Calculated properties

Task: estimate the DFT-r2SCAN result for a Ga atom (bonded to 4 O; 3.79 Å from the defect) at interstitial H (charge -1; as H on metal; nearest metals In at 1.9 Å, In at 1.9 Å, Zn at 2.9 Å, Ga at 3.1 Å and Zn at 3.7 Å) in a-InGaZnO₄ (cooling rate 270 K/ps) (remark: such values missed their lab check; a learned potential made the glass; usually not the lowest form at this charge).
Answer: C_Q (e²qQ/h) of ⁷¹Ga 35.8 MHz and quadrupolar asymmetry parameter η_Q 0.24